DFT results

[r2SCAN+D4] AlTiTe3Cl [P2/m, monoclinic]: shear modulus = 11 GPa, Young's modulus = 27 GPa
[r2SCAN+rVV10] (H3O)3(NO2)(NO3)4 [P6_3, hexagonal]: volume = 10.0 Å³ per atom
[GGA-PBEsol] K4GaNbN4 [Pban, orthorhombic]: net moment = 0.00 μB per atom
[GGA-PBEsol] Zr7AgGa2 [P4/mmm, tetragonal]: volume = 19.6 Å³ per atom
[r²SCAN] Rb2Ti2O5 [C2/m], (111) surface: surface energy = 0.49 J/m²
[r²SCAN] LiIrGaAl [F-43m, cubic]: density = 9.04 g/cm³, energy above competing phases = 50 meV/atom, cohesive energy = 4.44 eV/atom, states at Fermi level = 0.36 per eV per atom
[the study of a defect (r2SCAN, against HSE06's band edges)] YBi3O6 [R-3, rhombohedral], Na interstitial: defect's formation energy in mid-gap, under the growth that favours it = 0.59 eV, mid-gap cost of interstitial Na from its element = -1.05 eV
[r²SCAN] BaTi12Tc10Bi2 [P4/mmm, tetragonal]: shear modulus = 54 GPa, Young's modulus = 141 GPa
[r²SCAN] Y4Rh3Pt9 [I4/mmm, tetragonal]: net moment = 0.00 μB per atom
[r2SCAN+rVV10] Cs3NaCd4Te6 [F222, orthorhombic]: density = 5.12 g/cm³, energy above competing phases = 26 meV/atom, cohesive energy = 2.60 eV/atom
[r²SCAN] CaCo2Si2 [I4/mmm, tetragonal]: root-mean-square Fermi velocity = 5.55 10⁵ m/s, plasma frequency along a = 3.72 eV, plasma frequency along b = 3.72 eV, plasma frequency along c = 4.91 eV
[r²SCAN] Dy2ScAlO6 [P2_1/c, monoclinic]: energy of formation = -3.76 eV per atom
[r²SCAN] NaLa10Ru4Rh6Si9 [I4mm, tetragonal] (remark: the magnetic order is undecided): net moment = 0.06 μB per atom
[r2SCAN+rVV10] ordered Ba0.25Sr0.75O2 [Cmmm, orthorhombic]: energy of formation = -2.15 eV per atom
[r2SCANh] BiRhHf15Ti7O48 [Cmm2, orthorhombic]: calculated band gap = 2.38 eV
[GGA-PBEsol] Ti7C4Bi3 [Immm]: volume = 15.8 Å³ per atom